CuZn₂ScO₄ (space group #164) / HSE06 / theoretical Eg^dir 3.50 eV